Calculated properties

Calculations on yttrium oxide (010) (space group Pbcn, No. 60) (8.7 Å film) with rSCAN yield a CBM depth below vacuum of 2.48 eV. Experiment gives Y2O3 (Ia-3) an electron affinity of 1.84 eV.

Calculations on corundum-type titanium(III) oxide (space group R-3c, No. 167) with RPBE+U yield a DOS within ~0.4 eV of EF of 0.327 states/eV per atom.

Calculations on 15R-zinc sulfide (11-20) (7.6 Å film) with PBE+U (remark: doubtful: it includes the strain energy of another functional's geometry) yield a specific surface energy of 0.43 J/m2.

Calculations on the (10-10) surface of wurtzite CdSe (space group P63mc) (11.4 Å film) with HSE06+D3(BJ) yield a valence band maximum below the vacuum level of 6.26 eV. Experimentally, CdSe (wurtzite, P63mc) has an ionisation energy of 6.62 eV (photothreshold).